compound	system	functional	remark	dissociation energy at 0 K [eV]
the gas-phase dissociation AlBr3(py)⁻ → AlBr3⁻ + pyridine	py: pyridine	ωB97M-V//ωB97X-D3(BJ)	not checked against measurements	1.72
gas-phase Pd⁻ formation from Pd(PF3)⁻ by PF3 elimination	-	ωB97M-V//ωB97X-D3(BJ)	not checked against measurements	2.02
the gas-phase dissociation SiMeF⁺ → SiMe + F⁺	-	ωB97M-V//ωB97X-D3(BJ)	not checked against measurements	15.02
anion dissociation (WO2Cl⁻ → WOCl + O⁻, gas phase)	-	ωB97M-V//ωB97X-D3(BJ)	not checked against measurements	8.14
gas-phase dissociation Hf(SiMe3)Cl3⁺ → HfCl3 + SiMe3⁺	-	ωB97M-V//ωB97X-D3(BJ)	not checked against measurements	0.82
the gas-phase dissociation GaMe2(OH2)⁻ (in loosely held pieces) → GaMe(OH2)⁻ (as loosely held pieces) + CH3	-	ωB97M-V//ωB97X-D3(BJ)	not checked against measurements	2.63
the gas-phase dissociation Si(OtBu)2⁺ → Si(OtBu) + OtBu⁺ (rearranged)	-	ωB97M-V//ωB97X-D3(BJ)	not checked against measurements	2.73
ScCl3⁺ → Cl⁺ + ScCl2 in the gas phase	-	ωB97M-V//ωB97X-D3(BJ)	not checked against measurements	7.15
gas-phase dissociation Ni(CO)2(NCMe)⁺ → Ni(CO)2⁺ + MeCN	NCMe: acetonitrile	ωB97M-V//ωB97X-D3(BJ)	not checked against measurements; far from the other functionals; the double hybrid and the other functionals disagree	1.94
gas-phase dissociation APTES⁺ → CH3CH2OSi(O)(OCH2CH3)CH2CH2CH2NH2 + C2H5⁺	parent molecule: (3-aminopropyl)triethoxysilane	ωB97M-V//ωB97X-D3(BJ)	not checked against measurements	3.98
anion dissociation (RuBr3⁻ → RuBr2 + Br⁻, gas phase)	-	ωB97M-V//ωB97X-D3(BJ)	not checked against measurements	2.49
gas-phase dissociation GeH2(OH2)⁺ → GeH2⁺ (as loosely held pieces) + H2O	-	ωB97M-V//ωB97X-D3(BJ)	not checked against measurements	1.50
the gas-phase dissociation GaMe(OAc)⁻ → GaMe + OAc⁻	-	ωB97M-V//ωB97X-D3(BJ)	not checked against measurements	1.39
the gas-phase dissociation MoO2I⁻ → MoO2⁻ + I	-	ωB97M-V//ωB97X-D3(BJ)	not checked against measurements	3.78
SiH2FI⁺ → H⁺ + SiHFI in the gas phase	-	ωB97M-V//ωB97X-D3(BJ)	not checked against measurements	7.66
gas-phase dissociation HfCp(NMe2)2⁺ → HfCp(NMe2) + NMe2⁺	-	ωB97M-V//ωB97X-D3(BJ)	not checked against measurements; spin-contaminated; a ground state's spin is unsure; the ion is taken intact, though it has a lower isomer	7.48
anion dissociation (GeOCl2⁻ → GeOCl + Cl⁻, gas phase)	-	ωB97M-V//ωB97X-D3(BJ)	not checked against measurements	2.29
the gas-phase dissociation InH(NMe2)2⁺ → InH(NMe2) + NMe2⁺	-	ωB97M-V//ωB97X-D3(BJ)	not checked against measurements; a ground state's spin is unsure; the ion is taken intact, though it has a lower isomer	4.18
gas-phase dissociation Zr(OtBu)4⁻ → Zr(OtBu)3⁻ + OtBu	-	ωB97M-V//ωB97X-D3(BJ)	not checked against measurements; the ion is at best metastable	4.31
gas-phase dissociation ReO3Me⁺ (rearranged) → ReO2Me⁺ + O	-	ωB97M-V//ωB97X-D3(BJ)	not checked against measurements	5.19
gas-phase formation of CF3⁻ from As(CF3)⁻ by loss of atomic As	-	ωB97M-V//ωB97X-D3(BJ)	not checked against measurements	2.34
anion dissociation (Zn(GeH3)Cl⁻ → Zn(GeH3) + Cl⁻, gas phase)	-	ωB97M-V//ωB97X-D3(BJ)	not checked against measurements	1.65
anion dissociation (IrH(PF3)2⁻ → Ir(PF3)2 + H⁻, gas phase)	-	ωB97M-V//ωB97X-D3(BJ)	not checked against measurements	4.60
the gas-phase dissociation Ta(NMe2)4⁻ → Ta(NMe2)3⁻ + NMe2	-	ωB97M-V//ωB97X-D3(BJ)	not checked against measurements; the ion is at best metastable	3.49